DFT results

Calculations on Lu5In (space group P4/mmm, No. 123) with optB88-vdW yield a volume of 27.0 Å³/atom.
Calculations on Sc2In2GaN5 (space group R-3m, No. 166) with PET-OMAD-S (machine-learned potential) yield a volume of 11.4 Å³/atom.